Simulation summary

With r²SCAN+U, we obtain for fresnoite-type Cs2V3O8 a calculated direct band gap of 1.77 eV.